## LaNiAgSi2 (P4/nmm), neutral La vacancy defect, 30-atom cell, from the pure elements
r²SCAN results
ΔEf: 5.09 eV